DFT results

PBEsol predicts that HfNb2O7 (Pa-3, no. 205) (4 GPa) has a low-frequency dielectric constant of 12.